orthorhombic CaTe$_{2}$O$_{5}$(021) surface (Pbcn, no. 60)
functional: DFT (r2SCAN)
surface energy: 0.49 J/m2

rhombohedral Ti$_{2}$PS$_{2}$(0001) surface (R$\bar{3}$m, no. 166)
functional: DFT (r2SCAN)
surface energy: 0.05 J/m2

double perovskite Eu$_{2}$HoTaO$_{6}$(010) surface
functional: DFT (r2SCAN)
surface energy: 1.32 J/m2

K2SeCl4 (I4/mmm), (101) surface
functional: r2SCAN+rVV10
surface energy: 0.17 J/m2

tetragonal BaNi$_{2}$As$_{2}$(105) surface, NSP calculation
functional: DFT (r2SCAN)
surface energy: 0.68 J/m2

hexagonal aluminium telluride(10$\bar{1}$0) surface (P6$_{1}$, no. 169)
functional: r2SCAN+rVV10
remark: may be polar
surface energy: 0.56 J/m2

tetragonal AgCuZnSnTe$_{4}$(103) surface (I$\bar{4}$, no. 82)
functional: r2SCAN+rVV10
surface energy: 0.51 J/m2

orthorhombic ZnBeSe$_{2}$(010) surface (Pmn2$_{1}$, no. 31)
functional: DFT (r2SCAN)
surface energy: 0.37 J/m2

orthorhombic IrPt$_{3}$Si$_{2}$(212) surface (Pmmm, no. 47)
functional: DFT (r2SCAN)
surface energy: 1.96 J/m2

rhombohedral Pt$_{8}$Cu$_{3}$Ag$_{5}$(0001) surface (R$\bar{3}$m, no. 166)
functional: r2SCAN+rVV10
surface energy: 1.60 J/m2

orthorhombic MoNiB(001) surface (Pnma, no. 62), NSP calculation
functional: DFT (r2SCAN)
surface energy: 3.20 J/m2

Ca2AlTaO6 (R-3), (10-14) surface
functional: DFT (r2SCAN)
surface energy: 1.51 J/m2

CuTa2O6 (P42/mnm), (210) surface
functional: r2SCAN+U+rVV10
remark: may be polar
surface energy: 1.46 J/m2

SrYScHf2N5 (R3m), (0001) surface
functional: DFT (r2SCAN)
surface energy: 1.24 J/m2

orthorhombic HfTi$_{2}$Al(221) surface (Cmcm, no. 63)
functional: DFT (r2SCAN)
surface energy: 1.96 J/m2

monoclinic PaOI$_{3}$(20$\bar{3}$) surface (C2/m, no. 12)
functional: r2SCAN+rVV10
surface energy: 0.13 J/m2

orthorhombic Na$_{4}$Zn$_{3}$S$_{5}$(010) surface (Pnma, no. 62)
functional: DFT (r2SCAN)
surface energy: 0.56 J/m2

orthorhombic UTaN$_{3}$(010) surface (Pnma, no. 62)
functional: DFT (r2SCAN)
surface energy: 1.76 J/m2

monoclinic RhTa$_{7}$Nb$_{7}$TcO$_{40}$(001) surface (Cm, no. 8)
functional: DFT (r2SCAN)
surface energy: 0.70 J/m2

BaMgH3Br (Pnma), (110) surface
functional: DFT (r2SCAN)
surface energy: 0.36 J/m2

orthorhombic CoAlO$_{3}$(100) surface (Pna2$_{1}$, no. 33), NSP calculation
functional: DFT (r2SCAN)
surface energy: 2.40 J/m2

rhombohedral Sr$_{7}$Nb$_{2}$O$_{12}$(01$\bar{1}$2) surface (R32, no. 155)
functional: DFT (r2SCAN)
surface energy: 1.00 J/m2

Sb4TeSe5 (P21/c), (011) surface
functional: r2SCAN+rVV10
surface energy: 0.23 J/m2

trigonal Sb$_{7}$Te(10$\bar{1}$2) surface (P3m1, no. 156)
functional: DFT (LDA)
surface energy: 0.29 J/m2

tetragonal LaCo$_{2}$P$_{4}$(321) surface (I4/mmm, no. 139), NSP calculation
functional: DFT (PBEsol)
surface energy: 1.13 J/m2

tetragonal SrPt$_{2}$As$_{2}$(105) surface (I4/mmm, no. 139)
functional: DFT (r2SCAN)
remark: perhaps lowered by a distortion
surface energy: 0.44 J/m2

triclinic MgGe$_{3}$O$_{7}$(010) surface (P$\bar{1}$, no. 2), alt. termination
functional: DFT (r2SCAN)
surface energy: 1.00 J/m2

Cu2P (Fm-3m), (111) surface
functional: DFT (r2SCAN)
surface energy: 0.79 J/m2

monoclinic SrSnTe$_{2}$(001) surface (Pm, no. 6)
functional: DFT (r2SCAN)
surface energy: 0.32 J/m2

orthorhombic Mg$_{2}$ZnN$_{2}$(121) surface (Ibam, no. 72)
functional: DFT (r2SCAN)
remark: may be polar
surface energy: 1.44 J/m2

NdCo3Si2 (P6/mmm), (11-21) surface, another cut, no spin
functional: DFT (r2SCAN)
surface energy: 1.94 J/m2

tetragonal AcTaO$_{4}$(001) surface (I4$_{1}$/a, no. 88)
functional: DFT (r2SCAN)
surface energy: 0.78 J/m2